DFT results

Task: estimate the PBEsol+DMFT at 600 K, paramagnetic result for Mg3FeO4 (C2/m).
Answer: highest DMFT-calculated instantaneous local moment along the quantization axis 3.88 Bohr magnetons, largest long-time local moment (z component, paramagnetic DMFT) 3.86 Bohr magnetons and DMFT band gap in the paramagnetic phase 3.6 eV

Task: estimate the r²SCAN result for orthorhombic magnesium gallium fluoride (MgGaF5) (C222_1).
Answer: magnetic moment per atom 0.00 μB/atom

Q: What does r²SCAN give for NaPO3 (P-1)?
A: The heat of formation is -2.41 eV atom⁻¹.
When NaPO3 (rhombic) is measured, the formation enthalpy is -1220 kJ/mol, or -2.529 eV/atom (298 K).

Task: estimate the r²SCAN result for monoclinic gallium vanadium oxide (GaVO4) (P2/c).
Answer: magnetic moment per atom 0.00 μB/atom

Q: What does r²SCAN+rVV10 give for monoclinic RhSbAs (P2_1/c)?
A: The calculated density is 8.50 g/cm^3, the energy relative to competing phases is -25 meV/atom and the atomisation energy per atom is 4.46 eV atom⁻¹.
Measurements on it find a density of 8.55 g/cm³ (arsenopyrite, 298 K).

Q: What does diffusion Monte Carlo on cohesion (with LDA's fixed nodes) give for hexagonal KSi2O3N (P6_322)?
A: The cohesive energy E_coh from diffusion quantum Monte Carlo is 5.75 eV atom⁻¹.

Q: What does r²SCAN give for Ti3C2N (Immm)?
A: The shear modulus is 214 GPa and the Young modulus is 510 GPa.

Q: What does r²SCAN+D4 give for C16H10N2 (P21/c)?
A: The calculated density is 1.36 g/cm^3 and the energy relative to competing phases is 387 meV/atom.

Task: estimate the r²SCAN+U result for triclinic copper manganese oxide (Cu7Mn11O24) (P1).
Answer: shear modulus 55 GPa and Young modulus 149 GPa

Task: estimate the r²SCAN result for trigonal lanthanum silver zinc arsenide (LaAgZnAs2) (P3m1).
Answer: heat of formation -0.82 eV atom⁻¹

Q: What does r²SCAN give for orthorhombic yttrium molybdenum nitride (YMoN3) (Pna2_1)?
A: The bulk modulus B is 168 GPa.

Q: What does r²SCAN+U give for orthorhombic lithium iron oxide (Li3FeO3) (Pnma)?
A: The bulk modulus B is 81 GPa.

Task: estimate the r²SCAN result for the (010) facet of triclinic yttrium aluminum oxide (Y4Al4O11) (P1).
Answer: surface formation energy 1.59 J/m^2

Task: estimate the r²SCAN result for RuGe2 (C2/m).
Answer: calculated density 8.75 g/cm^3, energy relative to competing phases 46 meV/atom, atomisation energy per atom 4.90 eV atom⁻¹ and density of states at the Fermi energy 0.16 per eV per atom

Task: estimate the r²SCAN result for the (231) facet of orthorhombic intermetallic Hf6NiAl2 (Ama2) (ISPIN = 1).
Answer: surface formation energy 2.02 J/m^2

Task: estimate the r²SCAN+rVV10 result for the (110) surface of LaMgNi4 (F-43m) (no spin).
Answer: electron work function 3.69 eV